Calculated properties

Crystal & Space group & Method & Remark & Excess enthalpy over a mechanical mixture of P4/mmm Ti$_{3}$Fe$_{2}$Pd and P4/mmm Nb$_{3}$Fe$_{2}$Pd [meV atom⁻¹] \\
\hline
TiNb$_{2}$Fe$_{2}$Pd & I4mm & HSE & doubtful: the cells may be in different spin or electronic states, so their differences needn't come from the stated change & 145.4 \\